Simulation summary

At the DFT-r2SCAN level, Sr on La's site next to interstitial H in hexagonal La2O3 (P-3m1) (in its lowest form at each charge) (remark: the pair may not be bound; not checked against measurements) shows a relaxation volume at charge -2, Fermi level at the top of the valence band of 5.9 Å^3, a relaxation volume in charge state -2 with the Fermi level at the conduction band minimum of 5.3 Å^3, a dE_f/dε_∥ ((001) biaxial strain, tension positive, charge state -2, E<sub>F</sub> = E<sub>VBM</sub>) of -184 meV/%, a dE_f/dε for uniaxial stress ∥ [100] (ε > 0 in tension, q = -2, E<sub>F</sub> = E<sub>VBM</sub>, min. over orientations) of -38 meV/% and a max ∂E<sub>form</sub>/∂ε for [100] uniaxial stress, tension positive, maximum taken over orientations, charge state q = -2, ε<sub>F</sub> = VBM of -29 meV/%.
According to DFT-HSE06, C<sub>Si</sub>-P<sub>Si</sub> in 4H-silicon carbide (in its lowest form at each charge) (remark: not checked against measurements) has a relaxation volume at charge +1, Fermi level at the top of the valence band of -12.7 Å^3, a relaxation volume in charge state +1 with the Fermi level at the conduction band minimum of -12.3 Å^3, a dE_f/dε_∥ ((001) biaxial strain, tension positive, charge state +1, E<sub>F</sub> = E<sub>VBM</sub>) of 301 meV/%, a dE_f/dε for uniaxial stress ∥ [100] (ε > 0 in tension, q = +1, E<sub>F</sub> = E<sub>VBM</sub>, min. over orientations) of 113 meV/% and a max ∂E<sub>form</sub>/∂ε for [100] uniaxial stress, tension positive, maximum taken over orientations, charge state q = +1, ε<sub>F</sub> = VBM of 129 meV/%.
According to RPBE//r2SCAN+rVV10, β-Si<sub>3</sub>N<sub>4</sub>(10-10) with 4.5 NH<sub>2</sub> and 4.5 NH per nm², after Cl-for-NH<sub>2</sub> exchange at 3.0 per nm² (1.32 nm² cell) has a vacuum potential energy step change from the unmodified surface, relative to the deep-slab potential of 1.06 eV.
At the DFT-r2SCAN level, ZrO<sub>2</sub>, polar orthorhombic phase (Pca21) ((011) film at -1% biaxial strain, uniform polarization reversal with oxygen crossing the cation planes, through Pbcm) (remark: not checked against measurements) shows an energy barrier for polarization reversal of 141.6 meV per formula unit and a ferroelectric polarization P<sub>s</sub> along c, half of the total reversal 2P_s of 66.5 μC/cm2.
According to RPBE + harmonic transition-state theory on rescaled r2SCAN geometries and vibrations, Br<sub>i</sub> diffusion in scandium trialuminide (Pm-3m) (at rest Br takes a site of Al and pushes that atom out, under 1 bar each of HBr and H2, as if the solution stayed dilute and no compound formed) (remark: not checked against measurements; the small cell strains the saddle, raising its energy) has a log₁₀ of the permeability Φ (atoms m⁻¹ s⁻¹) at 100 °C of -65.1, a log₁₀ of the permeability Φ (atoms m⁻¹ s⁻¹) at 400 °C of -28.5 and a log₁₀ of the permeability Φ (atoms m⁻¹ s⁻¹) at 800 °C of -11.4.
According to transition-state theory on r2SCAN+rVV10, one triplet O2 molecule in Y<sub>2</sub>Si<sub>2</sub>O<sub>7</sub> glass (at one cell's bottleneck, in a ring of 2 Y, 4 Si and 6 O atoms, centred 1.34 Å from the nearest atom of the undisturbed glass, closest contact O to O 2.39 Å) (remark: not checked against measurements; a learned potential made the glass; bonds of the glass change; the search can miss sites where the gas takes an electron or reacts; a lower path may be missing; uncertain by an order of magnitude or more; a real film may be far more permeable) has a base-10 logarithm of the gas permeability of that cell in mol/(m·s·Pa) at 25 °C in the dilute limit of -56.1, a base-10 logarithm of the gas permeability of that cell in mol/(m·s·Pa) at 200 °C in the dilute limit of -41.1, a base-10 logarithm of the gas permeability of that cell in mol/(m·s·Pa) at 400 °C in the dilute limit of -33.4 and a base-10 logarithm of the gas permeability of that cell in mol/(m·s·Pa) at 900 °C in the dilute limit of -25.6.
At the PBEsol ΔSCF on r2SCAN+rVV10 geometries level, a surface Al atom (bonded to 3 N, and to O of the adsorbate; level with the adsorbate-free surface's top heavy atom; Al-N 1.78 to 1.87 Å, Al-adsorbate O 1.97 Å) beside intact adsorbed CoCp(CO)2 on AlN(10-10) (clean surface) (coverage 1.08 per nm²) (remark: its lab check passed, but had no case like this) shows an Al 2p3/2 binding energy shift relative to the substrate peak of 0.54 eV.
At the DFT-r2SCAN level, an isolated 1.06 nm thick (100) slab of titanium nitride (Fm-3m) (5 atomic layers, with 5.6 O atoms/nm² adsorbed in an ordered layer on the top face, 300 K, current along [011]) (remark: not checked against measurements; partly reconstructed from the ideal cut) shows a ballistic-limit G/W of 13.0 G₀/nm, a G<sub>ballistic</sub>/A of 0.948 ×10¹⁵ S/m², a conductance per unit cross section relative to bulk in the ballistic limit of 0.755, a σ/σ<sub>bulk</sub> in the constant relaxation time approximation with τ = τ<sub>bulk</sub> of 0.643 and a ballistic conductance ratio G/G<sub>clean</sub> (same crystallographic direction) of 0.742.